r²SCAN shifted to the HSE06 gap predicts that hexagonal perovskite BaLa₄Ti₄O₁₅ has a refractive index at 589 nm (across c) of 2.35 and a refractive index at 589 nm (along c) of 2.26.

r²SCAN+U shifted to the HSE06 gap predicts that La₃VO₆ (space group No. 36) has a refractive index at 589 nm (along a) of 2.03, a refractive index at 589 nm (along b) of 2.05 and a refractive index at 589 nm (along c) of 2.07.